Formula	System	Method	Remark	Result
low-cristobalite SiO₂(101) carrying 4.9 single (Q³) SiOH groups per 100 Å²	reaction O-SiH2(NHtBu)* + HCOOH → O-SiH2(O2CH)* + tBuNH2 (co-reactant's ligand exchange; following O-H* + SiH2(NHtBu)2 → O-SiH2(NHtBu)* + tBuNH2; the grafted Si is bonded to one O of the surface), lateral cell size 1.63 nm²	HSE06-D3(BJ)//r²SCAN+rVV10 with a ωB97M-V cluster correction	r2SCAN+rVV10 missed its lab check on barriers; a barrierless path may exist; a higher saddle may lie on the way; a lower path may exist; the saddle covers only a later part of the step	ΔE‡ relative to the adsorbed reactants 0.38 eV; ETS relative to the separated reactants -0.35 eV; effective barrier with desorption included (largest climb from any state to a later one along the reaction path) 0.73 eV
clean Ge(111)-2×2 adatom surface	reaction H2S(g) → SH* + H* (dissociative adsorption; SH goes to the Ge adatom and H to the Ge rest atom) at an adatom and the nearest rest atom (bare Ge and bare Ge), lateral cell area of 1.66 nm²	rev-vdW-DF2//r²SCAN+rVV10	r2SCAN+rVV10 missed its lab check on barriers	activation energy with respect to the adsorbed reactant 0.25 eV; transition state energy with respect to the isolated reactants -0.03 eV; barrier for the reverse reaction 0.81 eV; maximum uphill energy along the reaction pathway, from any state to any later one 0.25 eV